Simulation summary

- MgIn/β-Ga2O3(100): r2SCAN interface energy -2.92 J/m²
- ErGa3/InAlP2(110): r2SCAN interface energy 0.09 J/m²
- LaPd3 on AlN(0001): r2SCAN interface energy 1.73 J/m²
- PdSn4/InGaP2(110): r2SCAN interface energy 0.54 J/m²
- CuGa2 on Ge(110): r2SCAN interface energy 0.62 J/m²
- Pd2Ge/GaN(10-10): r2SCAN interface energy 1.86 J/m²
- MoSi2 on InP(001): r2SCAN interface energy 1.49 J/m²
- Sc3Si5/Si(110), with interfacial Sn: r2SCAN interface energy 0.81 J/m²
- Nb5Si3/GaN(000-1): r2SCAN interface energy 1.84 J/m²
- Sc3FeC4/3C-SiC(100): r2SCAN interface energy 1.52 J/m²
- Sc3CoC4/InAlAs2(110): r2SCAN interface energy 0.33 J/m²
- TiCu2Al/diamond(111): r2SCAN interface energy 2.53 J/m²
- RhSi/Si(111), with interfacial Ba: r2SCAN interface energy 0.69 J/m²
- YGa/CdS(0001): r2SCAN interface energy -1.17 J/m²
- Pd5In3/Si(111): r2SCAN interface energy 0.25 J/m²
- YGe on AlGaN2(000-1): r2SCAN interface energy 1.10 J/m²
- IrSn on N-terminated diamond(110): r2SCAN interface energy 6.03 J/m²
- VB/α-Ga2O3(11-20): r2SCAN interface energy -0.55 J/m²
- V3Ge/AlGaAs2(001): r2SCAN interface energy 0.63 J/m²
- Ni2Ga3/AlGaN2(10-10): r2SCAN interface energy 1.89 J/m²
- Cu on 3C-SiC(110): r2SCAN interface energy 2.44 J/m²
- IrSi/ZnO(10-10): r2SCAN interface energy 0.97 J/m²
- TaNi3/GaN(10-10): r2SCAN interface energy 1.67 J/m²
- TaB/AlGaAs2(001): r2SCAN interface energy 2.05 J/m²